Simulation summary

We ran vdW-DF on a (11-20) slab of RuTi4 [R-3m] (6.6 Å film) (remark: doubtful: it includes the strain energy of another functional's geometry) and found that its specific surface energy is 2.06 J/m^2.

We ran PBEsol on a (11-20) slab of Cd3MgSTe3 [R3m] (6.7 Å film) and found that its specific surface energy is 0.31 J/m^2.

We ran r2SCAN+D3(BJ) on a (100) slab of VNbB [I4/mmm] (9.9 Å film) and found that its specific surface energy is 3.93 J/m^2.

When a (001) slab of Pt3La3P2 [Cmcm] (7.7 Å film) is calculated with HSE06 (remark: doubtful: it includes the strain energy of another functional's geometry), the specific surface energy is 1.14 J/m^2.

When a (100) slab of AlPt2Mg [I4/mmm] (10.2 Å film) is calculated with PET-OMat-S (machine-learned potential), the specific surface energy is 1.26 J/m^2.

When a (100) slab of CuPdMg3 [Cmcm] (8.9 Å film) is calculated with HSE06 (remark: doubtful: it includes the strain energy of another functional's geometry), the specific surface energy is 1.00 J/m^2.

We ran r2SCAN on a (110) slab of ZnPd3Mg2 [P4/mmm] (8.4 Å film) and found that its specific surface energy is 1.33 J/m^2.

We ran r2SCAN on the (11-20) surface of Ga2Al2N3P [R3m] (4.9 Å film) and found that its specific surface energy is 1.30 J/m^2.

When a (110) slab of InRuZrSc [P4mm] (6.8 Å film) is calculated with PBEsol, the specific surface energy is 1.66 J/m^2.

We ran PBEsol on the (001) surface of TiPd4Ni3Ge4 [P-42m] (12.8 Å film) and found that its specific surface energy is 0.95 J/m^2.

We ran HSE03 on a (001) slab of Pt3Rh2 [I4/mmm] (9.7 Å film) (remark: doubtful: it includes the strain energy of another functional's geometry) and found that its specific surface energy is 1.89 J/m^2.

We ran HSE06 on a (110) slab of PdCo2Fe3 [P4/mmm] (7.7 Å film) (remark: doubtful: it includes the strain energy of another functional's geometry) and found that its specific surface energy is 2.09 J/m^2.

We ran WC on a (11-20) slab of NiPdCo4 [P-6m2] (6.3 Å film) (remark: doubtful: it includes the strain energy of another functional's geometry) and found that its specific surface energy is 2.82 J/m^2.

We ran r2SCAN+D3(BJ)-ATM on the (11-20) surface of RbK5P2 [P3m1] (11.3 Å film) and found that its specific surface energy is 0.34 J/m^2.

We ran PBEsol on a (10-10) slab of Mo2W4Ta3 [P-3m1] (7.8 Å film) and found that its specific surface energy is 3.53 J/m^2.

We ran PBEsol on a (11-20) slab of In3Ca4 [R-3] (14.5 Å film) and found that its specific surface energy is 0.74 J/m^2.